Calculated properties

compound; system; theory; remark; result
OH-terminated amorphous SiO2 (4.1 OH nm⁻²); "reaction O-H* + RuCp2 → O-Ru(C5H5)* + CpH (RuCp2 = bis(cyclopentadienyl)ruthenium) at a full inhibitor layer of bis(dimethylamino)dimethylsilane (bound by SiMe2(NMe2)2 + H* → SiC4H12N* + C2H7N; 2.1 per nm²), 1.45 nm² slab cell, gas phase at 10 Pa"; transition-state theory on optB88-vdW//r2SCAN+rVV10; "not checked against measurements; an unconfirmed saddle; one patch of a glass that a learned potential made; the slab has a lower form; with estimated vibrations"; "Arrhenius activation energy of the reaction from the adsorbed state (250 °C) 2.26 eV; log10 of the rate constant of the reaction from the adsorbed state in s⁻¹ (250 °C) -10.2; log10 of the reverse rate constant in s⁻¹ (250 °C) 7.3; log10 of the reaction probability per collision (250 °C) -18.5"
bare Ru(0001); "reaction Ti(NMe2)4 → C8H23N4Ti* + H* (by C-H scission; Ti(NMe2)4 = tetrakis(dimethylamido)titanium) at a full inhibitor layer of acetic acid (bound by AcOH → C2H3O2* + ½ H2; 7.6 per nm²), less one molecule per cell,, 1.57 nm² cell, gas at 10 Pa"; transition-state theory on rev-vdW-DF2//r2SCAN+rVV10; "not checked against measurements; with estimated vibrations"; "Arrhenius activation energy of the reaction from the adsorbed state (250 °C) 1.26 eV; log10 of the rate constant of the reaction from the adsorbed state in s⁻¹ (250 °C) -4.0; log10 of the reaction probability per collision (250 °C) -19.3"
bare Mo(110); "reaction Mo(C6H6)2 → C12H11Mo* + H* (by C-H scission) at a full inhibitor layer of aniline (bound by aniline → C6H6N* + ½ H2; 2.6 per nm²), 1.54 nm² cell, gas at 10 Pa"; transition-state theory on rev-vdW-DF2//r2SCAN+rVV10; "not checked against measurements; an unconfirmed saddle; the inhibitors move aside, over an unknown barrier; with estimated vibrations"; "Arrhenius activation energy of the reaction from the adsorbed state (250 °C) 1.71 eV; log10 of the rate constant of the reaction from the adsorbed state in s⁻¹ (250 °C) -4.8; log10 of the reverse rate constant in s⁻¹ (250 °C) 10.7"
clean TiN(100); "reaction Mo(PhEt)2 → C16H19Mo* + H* (by C-H scission, on the surface's metal atoms; Mo(PhEt)2 = bis(ethylbenzene)molybdenum) at a full inhibitor layer of trimethoxy(propyl)silane (bound by Si(nPr)(OMe)3 → SiC5H13O2* + CH3O*; 1.7 per nm²), less one molecule per cell,, 1.78 nm² slab cell, gas phase at 10 Pa"; transition-state theory on optB88-vdW//r2SCAN+rVV10; "not checked against measurements; an unconfirmed saddle; its electronic state is in doubt; with estimated vibrations"; "Arrhenius activation energy of the reaction from the adsorbed state (250 °C) 1.14 eV; log10 of the rate constant of the reaction from the adsorbed state in s⁻¹ (250 °C) 1.9; log10 of the reverse rate constant in s⁻¹ (250 °C) -1.8; log10 of the reaction probability per collision (250 °C) -6.4"
W(110) (clean surface); "reaction Ru(tmm)(CO)3 → C7H5O3Ru* + H* (by C-H scission; Ru(tmm)(CO)3 = tricarbonyl(trimethylenemethane)ruthenium) at a full inhibitor layer of pyridine (bound by pyridine → C5H4N* + ½ H2; 4.7 per nm²), 1.48 nm² slab cell, gas phase at 10 Pa"; transition-state theory on r2SCAN+rVV10; "not checked against measurements; from a constrained structure, not a true saddle; the inhibitors move aside, over an unknown barrier; the top may be a constrained point on the way into the layer; with estimated vibrations"; "Arrhenius activation energy of the reaction from the adsorbed state (250 °C) 2.31 eV; log10 of the prefactor of the reaction from the adsorbed state in s⁻¹ (250 °C) 10.4; log10 of the rate constant of the reaction from the adsorbed state in s⁻¹ (250 °C) -11.8; log10 of the reverse rate constant in s⁻¹ (250 °C) 3.6; log10 of the reaction probability per collision (250 °C) -25.7"
amorphous Si3N4 with 4.3 NH2 and 4.3 NH per nm²; "reaction N-H* + HfCp2Me2 → N-Hf(C5H5)2Me* + CH4 (HfCp2Me2 = bis(cyclopentadienyl)dimethylhafnium) at a full inhibitor layer of acetic acid (bound by AcOH + NH2* → C2H3O2* + NH3; 4.3 per nm²), less one molecule per cell,, 1.16 nm² cell, gas at 10 Pa"; transition-state theory on HSE06-D3(BJ)//r2SCAN+rVV10; "not checked against measurements; its edge-sharing tetrahedra may be unusually reactive; one patch of a glass that a learned potential made; the slab has a lower form; with estimated vibrations"; "Arrhenius activation energy of the reaction from the adsorbed state (250 °C) 1.61 eV; log10 of the rate constant of the reaction from the adsorbed state in s⁻¹ (250 °C) -4.9; log10 of the reverse rate constant in s⁻¹ (250 °C) -10.7; log10 of the rate constant of desorption of the gaseous product in s⁻¹ (250 °C) 13.0; log10 of the reaction probability per collision (250 °C) -14.8"
Ge(100)-(2×1), with one H on each dimer atom; "reaction BuSH → SBu* + H* (by S-H scission; BuSH = butanethiol), 1.28 nm² cell, gas at 10 Pa"; transition-state theory on optB88-vdW//r2SCAN+rVV10; r2SCAN+rVV10 missed its lab check on sticking probabilities; "Arrhenius activation energy of the reaction from the adsorbed state (250 °C) 1.13 eV; log10 of the rate constant of the reaction from the adsorbed state in s⁻¹ (250 °C) 1.3; log10 of the reverse rate constant in s⁻¹ (250 °C) 1.8; log10 of the forward rate per site in s⁻¹, ignoring the reverse reaction (250 °C) -7.1"
clean amorphous HfO2; reaction HfCl4 → HfCl3* + Cl*, 1.19 nm² slab cell, gas phase at 10 Pa; transition-state theory on r2SCAN+rVV10; "this method missed its lab check on sticking probabilities; an unconfirmed saddle; one patch of a glass that a learned potential made; other bonds change too; the adsorbed molecule has a nearly broken bond; with estimated vibrations"; "Arrhenius activation energy of the reaction from the adsorbed state (250 °C) 0.08 eV; log10 of the prefactor of the reaction from the adsorbed state in s⁻¹ (250 °C) 13.2; log10 of the rate constant of the reaction from the adsorbed state in s⁻¹ (250 °C) 12.5; log10 of the forward rate per site in s⁻¹, ignoring the reverse reaction (250 °C) 4.1"